At the r2SCAN meta-GGA level, a Ga atom (bonded to 4 O; 3.61 Å from the defect) at interstitial H (charge +1; as a hydroxyl; nearest metals Zn at 2.4 Å, Zn at 2.5 Å, In at 2.6 Å, Ga at 2.9 Å and In at 3.0 Å) in a-InGaZnO4 (cooling rate 3 K/ps) (remark: not checked against measurements; a learned potential made the glass; includes a lasting rearrangement of the glass; without the cell's charged background, about 0.2 eV higher per unit of positive charge; with the core hole its sign may differ) shows a Ga 1s binding energy shift without final-state effects, relative to the Ga average in the defect-free film of 0.00 eV and an initial-state Ga 1s core-level binding energy shift relative to the same atom in the defect-free structure of 0.13 eV.

According to r2SCAN meta-GGA, a Ga atom (bonded to 4 O; 3.13 Å from the defect) at an O vacancy holding one H (charge +1; as H on metal; the missing O was bonded to 2 In and 2 Zn; nearest metals Zn at 1.7 Å, In at 2.5 Å, In at 2.7 Å, Zn at 2.8 Å and Ga at 3.1 Å) in amorphous InGaZnO_x (In/Ga/Zn molar ratio 5/1/3) (remark: not checked against measurements; a learned potential made the glass; includes a lasting rearrangement of the glass; without the cell's charged background, about 0.2 eV higher per unit of positive charge; with the core hole its sign may differ) has a Ga 1s binding energy shift without final-state effects, relative to the Ga average in the defect-free film of -0.38 eV and an initial-state Ga 1s core-level binding energy shift relative to the same atom in the defect-free structure of -0.23 eV.

At the r2SCAN meta-GGA level, a Ga atom (bonded to 4 O; 3.91 Å from the defect) at interstitial H (charge +1; as a hydroxyl; nearest metals In at 2.5 Å, Zn at 2.5 Å, In at 2.7 Å, In at 2.7 Å and Zn at 2.7 Å) in amorphous InGaZnO_x (In/Ga/Zn molar ratio 1/1/2) (remark: not checked against measurements; a learned potential made the glass; without the cell's charged background, about 0.2 eV higher per unit of positive charge; with the core hole its sign may differ) shows a Ga 1s binding energy shift without final-state effects, relative to the Ga average in the defect-free film of -0.29 eV and an initial-state Ga 1s core-level binding energy shift relative to the same atom in the defect-free structure of 0.13 eV.

At the r2SCAN meta-GGA level, a Ga atom (bonded to 6 O; 2.55 Å from the defect) at interstitial H (charge -1; as a hydroxyl; nearest metals Ga at 2.3 Å, Ga at 2.5 Å, In at 2.7 Å, Ga at 2.9 Å and In at 3.1 Å) in amorphous In-Ga-O with In:Ga = 1:2 (remark: not checked against measurements; a learned potential made the glass; metals trap two of the electrons, and in HSE06 such forms are almost never as stable as charge +1; without the cell's charged background, about 0.2 eV higher per unit of positive charge; with the core hole its sign may differ) shows a Ga 1s binding energy shift without final-state effects, relative to the Ga average in the defect-free film of -0.10 eV and an initial-state Ga 1s core-level binding energy shift relative to the same atom in the defect-free structure of 0.28 eV.

At the r2SCAN meta-GGA level, a Ga atom (with a share of the trapped electrons; neighbours O at 1.84, 1.88 and 1.91 Å; nearest metal In at 2.86 Å; 1.61 Å from the defect) at an O vacancy holding one H (charge -1; as H on metal; the missing O was bonded to 3 In; nearest metals Ga at 1.6 Å, In at 2.1 Å, In at 2.1 Å, In at 2.2 Å and In at 3.9 Å) in amorphous InGaZnO_x (In/Ga/Zn molar ratio 10/1/1) (remark: not checked against measurements; a learned potential made the glass; it may ionize in a larger cell; metals trap two of the electrons, and in HSE06 such forms are almost never as stable as charge +1; without the cell's charged background, about 0.2 eV higher per unit of positive charge; with the core hole its sign may differ) shows a Ga 1s binding energy shift without final-state effects, relative to the Ga average in the defect-free film of 0.26 eV and an initial-state Ga 1s core-level binding energy shift relative to the same atom in the defect-free structure of 0.34 eV.

At the r2SCAN meta-GGA level, a Ga atom (bonded to 4 O; 2.31 Å from the defect) at interstitial H (charge -1; as a hydroxyl; nearest metals Ga at 2.3 Å, Zn at 2.5 Å, Zn at 2.5 Å, Zn at 2.5 Å and Ga at 2.6 Å) in amorphous InGaZnO_x (In/Ga/Zn molar ratio 4/2/3) (remark: not checked against measurements; a learned potential made the glass; it may ionize in a larger cell; metals trap two of the electrons, and in HSE06 such forms are almost never as stable as charge +1; without the cell's charged background, about 0.2 eV higher per unit of positive charge; with the core hole its sign may differ) shows a Ga 1s binding energy shift without final-state effects, relative to the Ga average in the defect-free film of -0.14 eV and an initial-state Ga 1s core-level binding energy shift relative to the same atom in the defect-free structure of 0.20 eV.

At the r2SCAN meta-GGA level, a Ga atom (bonded to 4 O; 1.99 Å from the defect) at an O vacancy holding one H (charge +1; as H on metal; the missing O was bonded to 3 Ga; nearest metals Ga at 1.7 Å, Ga at 1.9 Å, Ga at 2.0 Å, Zn at 3.5 Å and Zn at 3.5 Å) in amorphous In-Ga-Zn oxide (In:Ga:Zn = 1:3:2) (remark: not checked against measurements; a learned potential made the glass; without the cell's charged background, about 0.2 eV higher per unit of positive charge; with the core hole its sign may differ) shows a Ga 1s binding energy shift without final-state effects, relative to the Ga average in the defect-free film of 0.40 eV and an initial-state Ga 1s core-level binding energy shift relative to the same atom in the defect-free structure of 0.26 eV.

According to r2SCAN meta-GGA, a Ga atom (bonded to 4 O; 3.53 Å from the defect) at interstitial H (charge +1; as a hydroxyl; nearest metals Ga at 2.4 Å, Zn at 2.4 Å, Ga at 2.6 Å, Ga at 3.1 Å and Ga at 3.2 Å) in amorphous Ga-Zn oxide (Ga:Zn = 5:1) (remark: not checked against measurements; a learned potential made the glass; without the cell's charged background, about 0.2 eV higher per unit of positive charge; with the core hole its sign may differ) has a Ga 1s binding energy shift without final-state effects, relative to the Ga average in the defect-free film of 0.29 eV and an initial-state Ga 1s core-level binding energy shift relative to the same atom in the defect-free structure of 0.18 eV.

At the r2SCAN meta-GGA level, a Ga atom (bonded to 5 O; 3.87 Å from the defect) at an O vacancy holding one H (charge +1; as H on metal; the missing O was bonded to 1 In and 2 Ga; nearest metals Ga at 1.9 Å, In at 2.0 Å, Ga at 2.9 Å, In at 3.1 Å and Zn at 3.3 Å) in amorphous InGaZnO_x (In/Ga/Zn molar ratio 1/2/1) (remark: not checked against measurements; a learned potential made the glass; includes a lasting rearrangement of the glass; without the cell's charged background, about 0.2 eV higher per unit of positive charge; with the core hole its sign may differ) shows a Ga 1s binding energy shift without final-state effects, relative to the Ga average in the defect-free film of 0.10 eV and an initial-state Ga 1s core-level binding energy shift relative to the same atom in the defect-free structure of 0.02 eV.

At the r2SCAN meta-GGA level, a Ga atom (bonded to 4 O; 3.45 Å from the defect) at interstitial H (charge +1; as a hydroxyl; nearest metals In at 2.6 Å, In at 2.7 Å, Ga at 2.8 Å, In at 2.8 Å and Ga at 2.9 Å) in amorphous In-Ga-O with In:Ga = 1:1 (remark: not checked against measurements; a learned potential made the glass; without the cell's charged background, about 0.2 eV higher per unit of positive charge; with the core hole its sign may differ) shows a Ga 1s binding energy shift without final-state effects, relative to the Ga average in the defect-free film of 0.54 eV and an initial-state Ga 1s core-level binding energy shift relative to the same atom in the defect-free structure of 0.09 eV.

According to r2SCAN meta-GGA, a Ga atom (neighbours O at 1.85, 1.89, 1.91 and 2.03 Å; H at 1.67 Å; nearest metal Ga at 2.79 Å; 1.67 Å from the defect) at an O vacancy holding one H (charge -1; as H on metal; the missing O was bonded to 2 In and 2 Ga; nearest metals Ga at 2.0 Å, In at 2.1 Å, In at 2.2 Å, Ga at 2.2 Å and In at 3.5 Å) in amorphous InGaZnO_x (In/Ga/Zn molar ratio 3/2/1) (remark: not checked against measurements; a learned potential made the glass; metals trap two of the electrons, and in HSE06 such forms are almost never as stable as charge +1; without the cell's charged background, about 0.2 eV higher per unit of positive charge; with the core hole its sign may differ) has a Ga 1s binding energy shift without final-state effects, relative to the Ga average in the defect-free film of -0.25 eV and an initial-state Ga 1s core-level binding energy shift relative to the same atom in the defect-free structure of -0.22 eV.

According to r2SCAN meta-GGA, a Ga atom (bonded to 4 O; 3.59 Å from the defect) at an O vacancy holding one H (charge +1; as H on metal; the missing O was bonded to 1 Ga and 3 Zn; nearest metals Ga at 1.7 Å, Zn at 2.1 Å, Zn at 2.4 Å, Zn at 2.8 Å and Zn at 3.3 Å) in amorphous InGaZnO_x (In/Ga/Zn molar ratio 1/3/6) (remark: not checked against measurements; a learned potential made the glass; without the cell's charged background, about 0.2 eV higher per unit of positive charge; with the core hole its sign may differ) has a Ga 1s binding energy shift without final-state effects, relative to the Ga average in the defect-free film of 0.21 eV and an initial-state Ga 1s core-level binding energy shift relative to the same atom in the defect-free structure of 0.05 eV.